DFT results

YAuH2O4 in Pm; DFT (PBE) (remark: doubtful: the cell and its end members may not have kept one structure); ΔE_mix vs. Pmn21 YHO2 and Pmn21 AuHO2 76.97 meV per atom